DFT results

ωB97X-D3(BJ) gives gaseous ReI3 (name: rhenium triiodide) a length of the shortest bond between central Re and ligand I of 2.543 Å, a longest Re(center)–I(ligand) distance of 2.553 Å, an I-Re-I bond angle (min.) of 98 ° and a θ_max(I–Re–I) of 131 °.